Calculated properties

Q: What does HSE06@PBE give for the (11-20) face of GaInO3 (R3c, #161) (10.5 Å thick film)?
A: The ionization potential (IP) is 8.2 eV.

Q: What does DFT (r2SCAN) give for the (11-20) face of Bi2SnZn (R3m, #160) (9.2 Å thick film)?
A: The electron work function is 4.2 eV.

Q: What does PBE+D3(BJ) give for the (110) face of rock salt CaTe (Fm-3m, #225) (8.9 Å thick film) (remark: doubtful: it includes the strain energy of another functional's geometry)?
A: The surface formation energy is 0.8 J/m2.

Q: What does DFT (PBE) give for the (100) face of NbP2 (C2/m, #12) (3.9 Å thick film) (remark: doubtful: it includes the strain energy of another functional's geometry)?
A: The surface formation energy is 2.1 J/m2.

Q: What does PET-OMAD-S (machine-learned potential) give for the (0001) face of Nb3Te4 (P6_3/m, #176) (7.3 Å thick film)?
A: The surface formation energy is 0.9 J/m2.

Q: What does DFT-LDA give for the (101) face of Sb2Ti (I4/mcm, #140) (6.5 Å thick film) (remark: doubtful: it includes the strain energy of another functional's geometry)?
A: The surface formation energy is 1.2 J/m2.

Task: estimate the DFT (PBEsol) result for the (11-20) face of AsCe2N (R-3m, #166) (7.5 Å thick film).
Answer: electron work function 2.8 eV

Q: What does DFT (r2SCAN) give for ordered Hf0.75Zr0.25O2 (I-42m, #121)?
A: The lattice parameter a is 5.051 Å, the c is 10.38 Å, the crystal density is 9.469 g cm⁻³, the average nearest-neighbor distance is 2.052 Å and the average bond length from Zr to its 4 closest atoms is 2.078 Å.

Task: estimate the DFT (PBEsol) result for neutral interstitial nitrogen in C5Ti8 (R-3m, #166) (26 atoms per supercell) (remark: doubtful: the average over energy may be far from the value at the Fermi level itself, and can even change the other way).
Answer: density of states within about 0.4 eV of the Fermi energy 0.451 states/eV per atom

Q: What does HSE06+D3(BJ) give for In2AlGaS2Se2 (Pm)?
A: The calculated electronic band gap is 1.8 eV.

Q: What does PBE+D3(BJ) give for PtS2Se2Sn (C2/m, #12)?
A: The formation energy per atom is -0.4 eV/atom.

Task: estimate the optB88-vdW result for the (11-20) face of ordered Sn0.25Si0.25Ge0.5 (P3m1, #156) (8.2 Å film with H-terminated surfaces) (remark: doubtful: it includes the strain energy of another functional's geometry).
Answer: surface energy γ relative to the bulk crystal and gas-phase H2 0.298 J/m2

Q: What does PBEsol+D3 give for the (111) face of antifluorite Li2Se (Fm-3m, #225) (13.7 Å thick film)?
A: The ionization potential (IP) is 4.4 eV.

Q: What does HSE06@PBE give for the (11-20) face of C2Cs2Pd (P-3m1, #164) (5.7 Å thick film)?
A: The ionization potential (IP) is 2.4 eV.

Task: estimate the DFT (r2SCAN) result for Al5C3Ga7 (P1, #1) (remark: doubtful: it includes the strain energy of another functional's geometry).
Answer: mixing energy relative to Ga4C and Al4C in the R-3m structure -19.91 meV atom⁻¹

Task: estimate the DFT (PBEsol) result for neutral interstitial hydrogen in ordered Zr0.4Ti0.6N (R-3m, #166) (40 atoms per supercell).
Answer: density of states within about 0.4 eV of the Fermi energy 0.360 states/eV per atom

Q: What does DFT (PBE) give for the (11-20) surface of MgZnTe2 (P3m1) (13.4 Å film)?
A: The conduction band minimum below the vacuum level is 3.6 eV.

Task: estimate the DFT (PBEsol) result for NiPd (P-6m2, #187) (remark: without LO-TO splitting).
Answer: maximum zone-center phonon frequency (no LO-TO splitting) 263 cm⁻¹

Q: What does EAM (force field) give for CoFe2Pd (P4/mmm, #123) (remark: without LO-TO splitting)?
A: The maximum zone-center phonon frequency (no LO-TO splitting) is 283 cm⁻¹.

Q: What does DFT (r2SCAN) give for the (100) surface of Si5C (I-4m2) (5.3 Å film, hydrogen-capped)?
A: The calculated minimum direct band gap is 0.439 eV.

Q: What does DFT-LDA give for Hf2Si (I4/mcm)?
A: The lattice parameter a is 6.453 Å and the c is 5.117 Å.
When it is measured, a = 6.553, c = 5.186 Å (Al2Cu type).

Q: What does DFT (PBE) give for a neutral vacant nitrogen site (site 3 of 4) in GeN4Si2 (P2_1/m, #11) (28-atom host supercell, chemical potentials taken from the elemental phases) (remark: doubtful: it includes the strain energy of another functional's geometry)?
A: The defect formation enthalpy ΔH_f is 5.1 eV.

Q: What does DFT (PBEsol) give for ordered PtS0.5SeTe0.5 (Cm, #8)?
A: The formation energy per atom is -0.4 eV/atom.

Task: estimate the r2SCAN+SOC result for the (110) face of rock salt STh (8.0 Å thick film) (remark: doubtful: it includes the strain energy of another functional's geometry).
Answer: surface formation energy 1.3 J/m2